Calculated properties

MACE-MPA-0 (machine-learned potential) predicts that a neutral Mg vacancy defect (Vac$_{Mg}$) in MgRuSn$_{4}$ (space group I4/mcm) (supercell size: 24 atoms, reference: pure elements) has a formation energy of 0.62 eV. DFT-PBE gives O substituting for N in WMoN2 (space group P63/mmc) (1 in 16) a density of states within about 0.4 eV of the Fermi energy of 0.403 states/eV per atom.